Computed values

According to RPBE, a Rb2Ag2PdTe3(001) slab (P2_1/m, no. 11) (remark: on (001), next to Ag, Rb and Te) has a dissociative adsorption barrier of gas-phase O2 (RPBE) of 0.40 eV, a ΔE‡(O2* dissociation, RPBE) of 0.84 eV and an E_TS for O2 dissociation in RPBE of 0.40 eV.